Computed values

Formula  Case  Functional  Remark  Result
heavily hydrogen-doped β-Ga2O3 (C2/m) with dopants occupying 5.56% of the oxygen sites (3.2×10²¹ atoms/cm³)  charge-neutral periodic doping, site bonded to 3 gallium atoms (1 tetrahedral), cell fixed to the undoped r2SCAN lattice, dopant site symmetry m, no spin-orbit interaction  HSE06 on r2SCAN geometries  not checked against measurements; another form is close in energy, and other methods may prefer it; its carriers are neither clearly free nor bound  dopant scattering potential for electrons (rms matrix element times cell volume, between states 0.87 Å⁻¹ apart and 1.74 eV from the band edge) 160 eV Å³
c-Si (Fd-3m) at a substitutional Pb doping level of 7.7×10²⁰ cm⁻³ (atomic fraction 1.56%)  neutral dopants on a regular lattice, r2SCAN cell of the dopant-free crystal, SOC off  HSE06 on r2SCAN geometries  not checked against measurements  dopant scattering potential for electrons (rms matrix element times cell volume, between states 0.58 Å⁻¹ apart and 0.04 eV from the band edge) 25 eV Å³
In2O3 (Ia-3) with Sn on 3.12% of the In sites (9.5×10²⁰ cm⁻³)  periodic array of neutral dopants, site beside 6 O, at the undoped r2SCAN lattice, site symmetry -3, no spin-orbit coupling  TASK on r2SCAN geometries  not checked against measurements; another form is close in energy, and other methods may prefer it  dopant scattering potential for electrons (rms matrix element times cell volume, between states 0.62 Å⁻¹ apart and 1.21 eV from the band edge) 64 eV Å³
β-Ga2O3 (C2/m) with H on 2.78% of the O sites (1.6×10²¹ cm⁻³)  periodic array of neutral dopants, site beside 3 Ga (1 of them tetrahedral), at the undoped r2SCAN lattice, site symmetry m, no spin-orbit coupling  r²SCAN  not checked against measurements; another form is close in energy, and other methods may prefer it  dopant scattering potential for electrons (rms matrix element times cell volume, between states 0.67 Å⁻¹ apart and 1.21 eV from the band edge) 160 eV Å³
4H-SiC (P63mc) with Bi on 2.08% of the C sites (1.0×10²¹ cm⁻³)  periodic array of neutral dopants, site beside 4 Si (hexagonal), at the undoped r2SCAN lattice, site symmetry 3m, no spin-orbit coupling  r²SCAN  not checked against measurements; another form is close in energy, and other methods may prefer it  dopant scattering potential for electrons (rms matrix element times cell volume, between states 1.18 Å⁻¹ apart and 0.00 eV from the band edge) 100 eV Å³
GaAs (F-43m) with Bi replacing 1.56% of the As atoms (3.4×10²⁰ cm⁻³)  neutral dopants on a regular lattice, r2SCAN cell of the dopant-free crystal, SOC off  TASK on r2SCAN geometries  not checked against measurements  dopant scattering potential for electrons (rms matrix element times cell volume, between states 0.96 Å⁻¹ apart and 0.43 eV from the band edge) 45 eV Å³
SnO2 (P42/mnm) with Cl on 1.04% of the O sites (5.7×10²⁰ cm⁻³)  periodic array of neutral dopants, at the undoped r2SCAN lattice, site symmetry mm2, no spin-orbit coupling  r²SCAN  not checked against measurements; another form is close in energy, and other methods may prefer it  dopant scattering potential for electrons (rms matrix element times cell volume, between states 0.57 Å⁻¹ apart and 1.07 eV from the band edge) 59 eV Å³
Ti-substituted ZnO (P63mc, Zn-site dopant fraction 2.08%, dopant density 8.8×10²⁰ cm⁻³)  neutral dopants on a regular lattice, r2SCAN cell of the dopant-free crystal, SOC off  TASK on r2SCAN geometries  not checked against measurements  dopant scattering potential for electrons (rms matrix element times cell volume, between states 0.60 Å⁻¹ apart and 1.05 eV from the band edge) 34 eV Å³
InP (F-43m) with Si replacing 1.56% of the In atoms (3.1×10²⁰ cm⁻³)  ordered neutral dopants, r2SCAN+rVV10 lattice parameters of the pristine host, spin-orbit coupling neglected  r²SCAN  not checked against measurements  dopant scattering potential for electrons (rms matrix element times cell volume, between states 0.93 Å⁻¹ apart and 0.88 eV from the band edge) 190 eV Å³
SnO2 (P42/mnm) with Mo on 4.17% of the Sn sites (1.1×10²¹ cm⁻³)  periodic array of neutral dopants, at the undoped r2SCAN lattice, no spin-orbit coupling  r²SCAN  not checked against measurements; dopant states pin the Fermi level, so the carrier count is an estimate  dopant scattering potential for electrons (rms matrix element times cell volume, between states 0.65 Å⁻¹ apart and 1.50 eV from the band edge) 52 eV Å³
C2/m β-Ga2O3 with 2.5% Ge substitution on the Ga sublattice (9.5×10²⁰ dopants/cm³)  neutral impurity under periodic boundary conditions, site surrounded by 4 O, site-symmetry group m (Cs), cell held at the undoped r2SCAN lattice, without spin-orbit coupling  r²SCAN  not checked against measurements; another form is close in energy, and other methods may prefer it  dopant scattering potential for electrons (rms matrix element times cell volume, between states 0.67 Å⁻¹ apart and 1.19 eV from the band edge) 80 eV Å³
InAs (F-43m) with 6.25% of the In atoms replaced by Tl (1.1×10²¹ cm⁻³)  ordered neutral dopants, r2SCAN+rVV10 lattice parameters of the pristine host, spin-orbit coupling neglected  TASK on r2SCAN geometries  not checked against measurements  dopant scattering potential for electrons (rms matrix element times cell volume, between states 1.03 Å⁻¹ apart and 1.19 eV from the band edge) 84 eV Å³
zinc-blende SiC (3C, F-43m) with 6.25% Bi substitution on the C sublattice (3.0×10²¹ dopants/cm³)  neutral dopants on a regular lattice, r2SCAN cell of the dopant-free crystal, SOC off  r²SCAN  not checked against measurements  dopant scattering potential for electrons (rms matrix element times cell volume, between states 1.44 Å⁻¹ apart and 0.00 eV from the band edge) 160 eV Å³
c-Ge (Fd-3m) at a substitutional Si doping level of 3.4×10²⁰ cm⁻³ (atomic fraction 0.781%)  periodic dopants in charge state q = 0, undoped lattice parameters from r2SCAN, w/o SOC, CB edge taken as Ec(L)  r²SCAN  not checked against measurements  dopant scattering potential for electrons (rms matrix element times cell volume, between states 0.96 Å⁻¹ apart and 0.02 eV from the band edge) 15 eV Å³
Ge-substituted GaN (P63mc, Ga-site dopant fraction 1.39%, dopant density 6.1×10²⁰ cm⁻³)  neutral dopants on a regular lattice, r2SCAN cell of the dopant-free crystal, SOC off  TASK on r2SCAN geometries  not checked against measurements  dopant scattering potential for electrons (rms matrix element times cell volume, between states 0.40 Å⁻¹ apart and 0.65 eV from the band edge) 120 eV Å³
GaAs (F-43m) with Si replacing 3.12% of the Ga atoms (6.9×10²⁰ cm⁻³)  neutral dopants on a regular lattice, r2SCAN cell of the dopant-free crystal, SOC off  TASK on r2SCAN geometries  not checked against measurements  dopant scattering potential for electrons (rms matrix element times cell volume, between states 0.96 Å⁻¹ apart and 0.42 eV from the band edge) 72 eV Å³
4H-SiC (P63mc) with Sn on 2.78% of the Si sites (1.3×10²¹ cm⁻³)  periodic array of neutral dopants, site beside 4 C (hexagonal), at the undoped r2SCAN lattice, site symmetry 3m, no spin-orbit coupling  LAK on r2SCAN geometries  not checked against measurements; another form is close in energy, and other methods may prefer it  dopant scattering potential for electrons (rms matrix element times cell volume, between states 0.79 Å⁻¹ apart and 0.40 eV from the band edge) 8 eV Å³
Si:As (Fd-3m, 3.12 at.% substitutional, N_As = 1.5×10²¹ cm⁻³)  neutral dopants on a regular lattice, r2SCAN cell of the dopant-free crystal, SOC off  HSE06 on r2SCAN geometries  not checked against measurements  dopant scattering potential for electrons (rms matrix element times cell volume, between states 1.15 Å⁻¹ apart and 0.13 eV from the band edge) 38 eV Å³
Ge:C (Fd-3m, 3.12 at.% substitutional, N_C = 1.4×10²¹ cm⁻³)  periodic dopants in charge state q = 0, undoped lattice parameters from r2SCAN, w/o SOC, CB edge taken as Ec(L)  TASK on r2SCAN geometries  not checked against measurements  dopant scattering potential for electrons (rms matrix element times cell volume, between states 1.11 Å⁻¹ apart and 0.03 eV from the band edge) 78 eV Å³
InP (F-43m) with Te on 3.7% of the P sites (7.3×10²⁰ cm⁻³)  periodic array of neutral dopants, at the undoped r2SCAN+rVV10 lattice, no spin-orbit coupling  HSE06 on r2SCAN geometries  not checked against measurements  dopant scattering potential for electrons (rms matrix element times cell volume, between states 0.62 Å⁻¹ apart and 0.83 eV from the band edge) 34 eV Å³
SiGe (F-43m) with Sb on 3.7% of the Ge sites (8.7×10²⁰ cm⁻³)  ordered alloy, periodic array of neutral dopants, at the undoped r2SCAN lattice, no spin-orbit coupling  r²SCAN  not checked against measurements  dopant scattering potential for electrons (rms matrix element times cell volume, between states 1.07 Å⁻¹ apart and 0.12 eV from the band edge) 20 eV Å³
crystalline InGaZnO4 (R3m) at a substitutional Sr doping level of 3.1×10²¹/cm³ (Zn-site fraction 25%)  Ga and Zn on separate crystal planes, periodically arranged neutral dopants, cell fixed to the undoped r2SCAN one, spin-orbit interaction omitted  LAK on r2SCAN geometries  not checked against measurements  dopant scattering potential for electrons (rms matrix element times cell volume, between states 1.12 Å⁻¹ apart and 2.69 eV from the band edge) 41 eV Å³
zinc-blende SiC (3C, F-43m) with 3.7% Sn substitution on the C sublattice (1.8×10²¹ dopants/cm³)  neutral dopants on a regular lattice, r2SCAN cell of the dopant-free crystal, SOC off  LAK on r2SCAN geometries  not checked against measurements  dopant scattering potential for electrons (rms matrix element times cell volume, between states 0.96 Å⁻¹ apart and 0.89 eV from the band edge) 120 eV Å³
β-Ga2O3 (C2/m) with Sn on 2.5% of the Ga sites (9.5×10²⁰ cm⁻³)  periodic array of neutral dopants, site beside 6 O, at the undoped r2SCAN lattice, no spin-orbit coupling  HSE06 on r2SCAN geometries  not checked against measurements  dopant scattering potential for electrons (rms matrix element times cell volume, between states 0.67 Å⁻¹ apart and 1.19 eV from the band edge) 100 eV Å³
heavily tungsten-doped β-Ga2O3 (C2/m) with dopants occupying 8.33% of the gallium sites (3.2×10²¹ atoms/cm³)  neutral impurity under periodic boundary conditions, site surrounded by 6 O, site-symmetry group m (Cs), cell held at the undoped r2SCAN lattice, without spin-orbit coupling  HSE06 on r2SCAN geometries  not checked against measurements  dopant scattering potential for electrons (rms matrix element times cell volume, between states 0.87 Å⁻¹ apart and 1.74 eV from the band edge) 20 eV Å³
3C-SiC (F-43m) with Te on 1.56% of the C sites (7.6×10²⁰ cm⁻³)  periodic array of neutral dopants, at the undoped r2SCAN lattice, no spin-orbit coupling  LAK on r2SCAN geometries  not checked against measurements  dopant scattering potential for electrons (rms matrix element times cell volume, between states 1.44 Å⁻¹ apart and 0.00 eV from the band edge) 260 eV Å³
nitrogen-doped 4H-SiC (P6_3mc) with [N_Si] = 7.6×10²⁰ cm⁻³ (1.56% of that sublattice)  dopants: neutral and periodic, site: quasi-cubic, neighbors: 4 C, lattice: undoped r2SCAN, site symmetry: m, SOC: off  HSE06 on r2SCAN geometries  not checked against measurements; another form is close in energy, and other methods may prefer it  dopant scattering potential for electrons (rms matrix element times cell volume, between states 1.18 Å⁻¹ apart and 0.00 eV from the band edge) 41 eV Å³
SnO2 (space group P42/mnm) with 2.08% of the Sn atoms replaced by Sb (5.7×10²⁰ cm⁻³)  neutral dopants on a regular lattice, r2SCAN cell of the dopant-free crystal, SOC off  r²SCAN  not checked against measurements  dopant scattering potential for electrons (rms matrix element times cell volume, between states 0.57 Å⁻¹ apart and 1.07 eV from the band edge) 110 eV Å³
crystalline InGaZnO4 (R3m) at a substitutional Se doping level of 3.1×10²¹/cm³ (O-site fraction 6.25%)  crystal with Ga and Zn in separate layers, periodic array of neutral dopants, site beside 1 Ga and 3 Zn, at the undoped r2SCAN lattice, site symmetry 3m, no spin-orbit coupling  LAK on r2SCAN geometries  not checked against measurements; another form is close in energy, and other methods may prefer it  dopant scattering potential for electrons (rms matrix element times cell volume, between states 1.12 Å⁻¹ apart and 2.69 eV from the band edge) 55 eV Å³
S-doped SnO2 (P42/mnm, 3.12% of O sites substituted, 1.7×10²¹ cm⁻³)  periodic array of neutral dopants, at the undoped r2SCAN lattice, site symmetry m, no spin-orbit coupling  TASK on r2SCAN geometries  not checked against measurements; another form is close in energy, and other methods may prefer it  dopant scattering potential for electrons (rms matrix element times cell volume, between states 0.82 Å⁻¹ apart and 1.90 eV from the band edge) 3 eV Å³
3C-SiC (F-43m) with Sn on 1.56% of the C sites (7.6×10²⁰ cm⁻³)  periodic array of neutral dopants, at the undoped r2SCAN lattice, no spin-orbit coupling  HSE06 on r2SCAN geometries  not checked against measurements  dopant scattering potential for electrons (rms matrix element times cell volume, between states 1.44 Å⁻¹ apart and 0.00 eV from the band edge) 92 eV Å³
InGaZnO4 (space group R3m) with 6.25% Hf substitution on the Zn sublattice (7.7×10²⁰ cm⁻³)  Ga and Zn on separate crystal planes, periodically arranged neutral dopants, cell fixed to the undoped r2SCAN one, spin-orbit interaction omitted  LAK on r2SCAN geometries  not checked against measurements  dopant scattering potential for electrons (rms matrix element times cell volume, between states 0.60 Å⁻¹ apart and 1.09 eV from the band edge) 20 eV Å³